Calculated properties

[MS-B86bl] orthorhombic Ti₆InSn (Pmm2), SL with (m, n) = (1, 1): calculated band gap = 0.0 eV
[DFT-PBEsol] hexagonal Cs₅KSbAs (P6̄m2), SL with (m, n) = (1, 1): calculated band gap = 0.0 eV
[OFR2] tetragonal Sc₂Rh₄Ni₂BC (P4/mmm), SL with (m, n) = (1, 1): calculated band gap = 0.0 eV
[DFT-PBEsol] tetragonal PtCo₄ (I4/m): calculated band gap = 0.0 eV
[HISS+SOC] joséite-B (Bi₄Te₂S): calculated band gap = 0.0 eV
[rSCAN] Cs5KAs2 (P-6m2): calculated band gap = 0.0 eV
[DFT-HSE06] trigonal TiVMo₂Se₄Te₄ (P3m1), SL with (m, n) = (2, 2): calculated band gap = 0.0 eV
[DFT-HSE06] orthorhombic ScTiAu₂ (Pmm2), SL with (m, n) = (1, 1): calculated band gap = 0.0 eV
[DFT-r2SCAN] orthorhombic AlGaS₂Te (Imm2), SL with (m, n) = (1, 1): calculated band gap = 2.4 eV
[DFT-HSE06] cubic Cr₃Cu (Pm3̄n): calculated band gap = 0.0 eV
[HISS] Ta5V5Ru2 (Pmma), 2 + 2 superlattice: calculated band gap = 0.0 eV
[DFT-HSE06] tetragonal HfFeZn₂Ag₂ (P4̄m2), SL with (m, n) = (2, 2): calculated band gap = 0.0 eV
[WC] trigonal TiNbIr₂SiGe (P3m1), SL with (m, n) = (1, 1): calculated band gap = 0.0 eV
[DFT-r2SCAN] orthorhombic YCu₂Ni₂In (Imm2), SL with (m, n) = (1, 1): calculated band gap = 0.0 eV
[DFT-HSE06] tetragonal ordered Mg₀.₅Cd₀.₅At₂ (I4̄), SL with (m, n) = (1, 1): calculated band gap = 3.0 eV
[GAM] orthorhombic FeCo₄Pt (Amm2): calculated band gap = 0.0 eV